{"formula": "CaPb3Te4", "sg": "#221", "xc": "derived from perturbation theory for the dielectric response (r²SCAN)", "largest principal refractive index": 4.24, "mean Born effective charge Z* of lead [e]": 5.63}